1. 4H-SiC (P63mc), Mg on Si's site next to O on C's site, 4H polytype, charge +1, spin 1/2, on the hexagonal site of C and the quasi-cubic site of Si, about C1 symmetry, nucleus: O with 3 Si at 1.91 to 1.92 Å and 1 Mg at 2.09 Å, part of the defect, 3.49 Å from the atom with the most spin: HSE isotropic ¹⁷O hyperfine constant A_iso 1.69 MHz, electron–nuclear dipolar coupling constant T for ¹⁷O (A∥ = A_iso + 2T) -0.47 MHz, C_Q(¹⁷O) 4.71 MHz, quadrupole asymmetry parameter 0.05, local spin population from Voronoi analysis 0.001 electrons, p-orbital spin population in the atom's PAW sphere 0.001 electrons
2. diamond cubic Si (Fd-3m), Se on Si's site next to interstitial F, charge 0, spin 1/2, about Cs symmetry, nucleus: F with 1 Si at 1.62 Å, part of the defect, 3.13 Å from the atom with the most spin: r²SCAN on HSE06 geometries (remark: probably depends on the cell's size; sensitive to the k-mesh) local spin population from Voronoi analysis 0.016 electrons
3. a-InGaZnO (In:Ga:Zn = 1:4:1), O atom (neighbours Ga at 1.81 Å (which has 4 O), In at 2.08 Å (5 O), In at 2.15 Å (6 O); 2.93 Å from the defect) at an O vacancy holding one H (charge -1; as H on metal; the missing O was bonded to 1 In, 2 Ga and 1 Zn; nearest metals Zn at 2.1 Å, In at 2.2 Å, Ga at 2.2 Å, Ga at 2.8 Å and Zn at 3.1 Å): HSE06 on r²SCAN geometries (remark: such values missed their lab check; a learned potential made the glass; it may ionize in a larger cell; metals trap two of the electrons, and in HSE06 such forms are almost never as stable as charge +1) ¹⁷O QCC (C_Q) 3.35 MHz, η (EFG) 0.68
4. monoclinic ZrO2 (P21/c), As on O's site, on the O site with 3 Zr neighbours at a mean 2.09 Å, net spin 0 μB at charge +7 and 1 μB at charge +6: HSE (remark: it has rearranged away from the named sites; one charge is never the lowest (negative U); an unsure charge correction; the carrier changes its orbital on the way; one vibration describes it poorly; such barriers missed their lab check, and real ones can be far lower) Marcus-theory energy barrier to electron capture, initial charge +7 0.06 eV
5. Zr(NEtMe)4 adsorbed on bare Pd(111), coverage 0.61 per nm², intact: vdW-DF2 shortest bond from adsorbate Zr to surface Pd 2.96 Å
6. the reaction H2* → 2 H* on Mo(110) precovered with 12.5 NH per nm², 1.12 nm² cell: harmonic transition-state theory on r²SCAN+rVV10//rev-vdW-DF2 (remark: the same calculation in rev-vdW-DF2 missed its lab check on clean surfaces' barriers) 200 °C forward rate constant, log10(k/s⁻¹) 11.9, 300 °C forward rate constant, log10(k/s⁻¹) 11.6, 400 °C forward rate constant, log10(k/s⁻¹) 11.5, log10 of the reverse rate coefficient in s⁻¹ per surface site at 300 °C, for unit coverages of the reacting species 6.5, common logarithm of the reaction probability per surface collision from the gas phase at 300 °C, layer blocking not included -0.7
7. the gas-phase protolysis ReF6 + (CH3)3CNH2 → Re((CH3)3CNH)F5 + HF: transition-state theory with Eckart tunneling on PW6B95-D3(BJ)//ωB97X-D3(BJ) (remark: the same calculation in ωB97M-V missed its lab check on rates; strong spin-orbit coupling is left out) log10 rate constant (cm3 molecule-1 s-1, 100 °C, high-P limit) -22.1, log10 rate constant (cm3 molecule-1 s-1, 200 °C, high-P limit) -20.7, log10 rate constant (cm3 molecule-1 s-1, 300 °C, high-P limit) -19.8, log10 rate constant (cm3 molecule-1 s-1, 400 °C, high-P limit) -19.2
8. InSb (F-43m), (1 1 1)-oriented surface, 18.9 Å slab, with a stepped cut in a cell of 9.27 × 9.27 Å at 60°, on one of the slab's two faces, for the Sb atom 1.10 Å below the outermost atom: r²SCAN (remark: may depend on the slab's thickness) partial charge from Bader analysis -0.38 e, d_min(Sb-In) 2.834 Å
9. Nb4/Cu(100), unreacted with the surface: GGA-PBEsol (remark: the same calculation in r2SCAN+rVV10 missed its lab check) heaped or upright form energy, taken relative to the flat-lying form 1.85 eV
10. ClNa (Fm-3m), in shear on (110) along [1-10], other stresses relaxed: r²SCAN (remark: not checked against measurements; approximate; only a few wavevectors were tested) critical true stress σ_c (phonon instability occurs first) 2.68 GPa, engineering shear strain γ at first instability 14.2 %
11. Al_3 cluster on the bare buckled-dimer Ge(100) surface in its p(2×2) cell, lowest form found, unreacted with the surface: r²SCAN+rVV10 (remark: this method missed its lab check; may include a change of the surface itself; the intact adatom is only metastable) E_b = [n E_adatom/slab − E_cluster/slab − (n − 1) E_slab]/n 0.58 eV, E_(N−1) + E_1 − E_N (adsorbed clusters and isolated adatom) 0.48 eV
12. gas-phase protolysis MoO2(acac)2 + CH3CH(CH3)OH → MoO2(CH3CH(CH3)O)(acac) + Hacac, Hacac: acetylacetone (enol), acac: acetylacetonate: ωB97M-V//ωB97X-D3(BJ) Eckart κ(T) for the highest transition state at T = 100 °C 1, Eckart κ(T) for the highest transition state at T = 200 °C 1, Eckart κ(T) for the highest transition state at T = 300 °C 1, Eckart κ(T) for the highest transition state at T = 400 °C 1
13. interstitial C near the interface of SiO2 on 4H-SiC(1-100), 0.6 Å into the amorphous SiO2 from interface 2, bonded to 1 C + 1 O at charge +2, bonded to 1 C + 2 Si at charge -2, Fermi level at the VBM of 4H-SiC, against graphite: HISS (remark: one site in one model; not converged with the cell's size; not checked against measurements) E^f (q = -2) 10.04 eV
14. m-HfO2, titanium-sulfur pair (Ti_Hf–S_O), charge -1, spin 1/2, on the O site with 3 Hf at a mean 2.08 Å, about C1 symmetry, nucleus: Hf with 6 O at 2.04 to 2.29 Å and 1 S at 2.49 Å, 3.95 Å from the atom with the most spin: DD-PBE0 on HSE06 geometries (remark: hardly checked against measurements for such a metal; the isotropic part lacks core polarization) Hf-177 isotropic HFCC 8.48 MHz, ¹⁷⁷Hf anisotropic hyperfine parameter b (A∥ = a + 2b) 0.63 MHz
15. the gas-phase protolysis InCp + N2H4 → In(NH2NH) + CpH: ωB97X-D3(BJ) entropy of reaction at 298 K and 1 bar 24.1 J/(mol K), ΣZPE(products) − ΣZPE(reactants) -5.4 kJ mol⁻¹
16. theta-TaN(0001) terminated by Ta, ordered monolayer of the amine C6H7N (R-NH2 → RNH2*, R = phenyl), 3.84 molecules per nm², 2 per cell: r²SCAN+rVV10 on rev-vdW-DF2 geometries (remark: this kind of calculation missed its lab check; such changes were mostly too negative; a ring has leant over, and binds through its carbons) overlayer-induced change in work function ΔW -2.53 eV
17. product complex of the gas-phase ligand exchange Mo(CH2CHCH2)Cp(CO)2 + SiH2Cl2 → MoHCp(CO)2 + SiHCl2CH2CHCH2, singlet: ωB97X-D3(BJ) scissile Mo–C bond distance 3.80 Å, Mayer bond order of the Mo–C bond broken in the reaction 0.00, scissile Si–H bond distance 1.82 Å, Mayer bond order of the Si–H bond broken in the reaction 0.30, Mo-H bond distance (bond that forms during the reaction) 1.72 Å, Mayer bond order of the Mo–H bond formed in the reaction 0.54
18. bare Au(111), band of the symmetric C-H stretch of CH3 bonded to N (2 modes per cell) at the reacting site after the step SiMe3(NMe2) → SiMe3* + NMe2*, 1.2 nm² cell: rev-vdW-DF2 (remark: not checked against measurements; the real surface's full reconstruction is left out; the product may have lower forms) I_IR per cell (E ⊥ surface) 32 km/mol
19. amorphous gallium-zinc oxide (1:1 Ga:Zn), Zn atom (bonded to 3 O and 1 H; to 4 O without the defect; 1.67 Å from the defect) at interstitial H (charge -1; as H on metal; nearest metals Zn at 1.6 Å, Zn at 1.7 Å, Ga at 2.8 Å, Ga at 3.3 Å and Zn at 3.4 Å): LAK on r²SCAN geometries (remark: such values missed their lab check; a learned potential made the glass; usually not the lowest form at this charge; includes a lasting rearrangement of the glass; the sign means little, as η is near 1) ⁶⁷Zn NQCC (C_Q) 20.8 MHz
20. hexagonal La2O3 (P-3m1), cobalt interstitial, in the lowest form on its migration path: GGA-PBEsol (remark: not checked against measurements) relaxation volume of the defect with charge +1, electron chemical potential at the VBM 6.1 Å^3, V_rel (q = +1, E_F = CBM) 6.5 Å^3
21. aqueous [TiF5(H2O)]⁻/[TiF5(H2O)]²⁻ couple: PBE0-D3(BJ)/SMD//B3LYP-D4 with no outer waters and a literature proton hydration energy (remark: the same calculation in ωB97M-V/SMD missed its lab check; the method's mean absolute error on like measurements is 0.38 V) standard reduction potential vs. SHE -1.27 V
22. gaseous NO2, name: nitrogen dioxide: binary-encounter-Bethe (BEB) theory on Hartree-Fock orbitals with an ωB97M-V threshold (remark: this method missed its lab check) total electron ionization (EI) cross-section maximum 3.84 Å²
23. β-Si3N4(0001) termination carrying 6.0 NH2 + 6.0 NH per nm², C atom (in C9H24N3Zr; bonded to 2 H, N and C; one of 3 alike) of the adsorbed product of the step N-H* + Zr(NEtMe)4 → N-Zr(NEtMe)3* + HNEtMe, coverage 0.67 per nm²: r²SCAN ΔSCF on r²SCAN+rVV10 geometries (remark: not checked against measurements; the product may have lower forms) C 1s binding energy shift relative to the C bonded to 2 H, N and C in Zr(NEtMe)4 vapor -1.35 eV, initial-state part of the C 1s shift (relative to C bonded to 2 H, N and C in gaseous Zr(NEtMe)4) -0.56 eV, final-state (screening) part of the C 1s shift (relative to C bonded to 2 H, N and C in gaseous Zr(NEtMe)4) -0.79 eV
24. free-standing β-Ga2O3 (010) slab (C2/m phase) with 10 cation layers, indexed on a 12.2 × 3.0 × 5.8 Å cell, with 3 × (O added as a peroxide) on each face per 69 Å² cell: r²SCAN+rVV10 (remark: not checked against measurements) Δd_1,2/d_bulk (cation layers counted from the surface, average of both surfaces) 3.3 %, Δd_2,3/d_bulk (cation layers counted from the surface, average of both surfaces) -0.5 %, Δd_3,4/d_bulk (cation layers counted from the surface, average of both surfaces) 0.9 %, Δd_4,5/d_bulk (cation layers counted from the surface, average of both surfaces) -0.1 %, Δd_5,6/d_bulk (cation layers counted from the surface, average of both surfaces) 0.0 %
25. bare TiN(100) surface, surface Ti atom (bonded to 5 N, and to Cl and W of the adsorbate; level with the adsorbate-free surface's top heavy atom) beside reacted WCl6 (split into Cl4W (on N and Ti) and 2 × Cl (on Ti)), coverage 0.86 per nm²: r²SCAN ΔSCF on r²SCAN+rVV10 geometries (remark: its lab check passed, but had no case like this; its calibration, in a metal, may not carry over; other products may be lower) Ti 2p3/2 core-level binding energy relative to E_F (calibrated against one experimental peak) 454.83 eV
26. hydroxylated α-Al2O3(1-102) (4.1 terminal OH/nm², 4.1 bridging OH/nm²), C atom (in C2H6Al; bonded to 3 H and Al) of reacted AlMe3 (split into C2H6Al (on Al and O) and CH3 (on Al)), coverage 0.82 per nm²: r²SCAN ΔSCF on r²SCAN+rVV10 geometries (remark: its lab check passed, but had no case like this; other products may be lower) binding energy E_b of the carbon 1s level with respect to the vacuum level of the surface without adsorbates (calibrated to one measured line) 288.46 eV
27. α-cristobalite SiO2(101) with 4.9 single silanols per nm², band of the O-H stretch of OH bonded to Si (one mode per cell) at the reacting site before the step O-SiMe3* + SiH2(NEt2)2 → O-SiH2(NEt2)* + SiMe3(NEt2) (earlier: SiMe3(NMe2) binds at O-H and loses NMe2 as HNMe2), 1.6 nm² cell: GGA-PBEsol (remark: not checked against measurements) I_IR per cell (E ⊥ surface) 30 km/mol
28. amorphous Ga-Zn oxide (Ga:Zn = 2:1), O atom (bonded to 2 Ga and 1 Zn; 3.88 Å from the defect) at interstitial H (charge -1; as a hydroxyl; nearest metals Ga at 2.3 Å, Zn at 2.4 Å, Ga at 2.5 Å, Ga at 2.5 Å and Zn at 2.7 Å): HSE06 on r²SCAN geometries (remark: such values missed their lab check; a learned potential made the glass; metals trap two of the electrons; includes a lasting rearrangement of the glass) ¹⁷O QCC (C_Q) -5.46 MHz
29. amorphous In-Ga-Zn oxide (In:Ga:Zn = 5:1:3), O atom (bonded to 1 In and 3 Zn; to 1 In and 2 Zn without the defect; 2.21 Å from the defect) at an O vacancy (charge +2; the missing O was bonded to 2 In and 2 Zn; nearest metals In at 2.1 Å, Zn at 2.4 Å, In at 2.5 Å, Zn at 2.7 Å and Zn at 2.9 Å): r²SCAN (remark: not checked against measurements; a learned potential made the glass; includes a lasting rearrangement of the glass; without the cell's charged background, about 0.2 eV higher per unit of positive charge; with the core hole its sign may differ) O 1s BE shift (initial state only) vs. mean O BE of the defect-free film 0.19 eV, ΔE_B(O 1s, initial state) with respect to the same site in the defect-free cell 0.18 eV
30. MeCp adsorbed on Hf/N-terminated HfN(100): rev-vdW-DF2 shortest C–Hf bond length between adsorbate and surface 2.77 Å, longest C–C bond in the adsorbed species 1.50 Å
31. amorphous gallium-zinc oxide (5:1 Ga:Zn), O atom (bonded to 3 Ga; 2.26 Å from the defect) at interstitial H (charge -1; as a hydroxyl; nearest metals Ga at 2.2 Å, Zn at 2.5 Å, Ga at 2.5 Å, Ga at 2.7 Å and Ga at 3.1 Å): HSE06 on r²SCAN geometries (remark: such values missed their lab check; a learned potential made the glass; metals trap two of the electrons; includes a lasting rearrangement of the glass) ¹⁷O QCC (C_Q) 5.05 MHz
32. reaction Si2H6* → 2 SiH3* on Ru/Si-terminated CsCl-type RuSi(110) precovered with 6.2 CO per nm², 0.97 nm² cell: RPBE//rev-vdW-DF2 (remark: not checked against measurements; an adsorbate has partly split; an adsorbed state may be short-lived; it may split as it lands) energy change of the surface reaction, each species adsorbed on its own -1.48 eV